With PBEsol on HSE06 geometries, we obtain for a Na–Ga defect pair (Na_{i}–Ga_{Si}) in low quartz (SiO2) (charge +1, spin 1/2, about C1 symmetry, nucleus: Si with 4 O at 1.59 to 1.70 Å, 1.7 Å from the atom with the most spin) (remark: HSE06, which gave the structure, may spread the hole too far) an atomic spin population (Voronoi partitioning) of -0.009 electrons.
With LDA on r²SCAN+rVV10 geometries, we obtain for an orthorhombic (Pca2_1) ZrO2(001) ferroelectric capacitor with Mo(110) electrodes at zero bias (8 cation planes, bcc Mo electrodes strained to the film, abrupt interfaces, single domain, P relative to cubic fluorite, top interface with 1/2 O removed and 1/2 N added per outermost cation, P pointing toward the top interface) (remark: not checked against measurements) an out-of-plane electric field in the film (negative when opposite to the polarization) of -3.4 MV/cm.